AlInSSe$_{2}$ (Cc, no. 9); HSE06 (remark: doubtful: it includes the strain energy of another functional's geometry); energy relative to the composition-weighted average of Al$_{2}$SSe$_{2}$ and In$_{2}$SSe$_{2}$ in their Cc forms: 2.098 meV atom⁻¹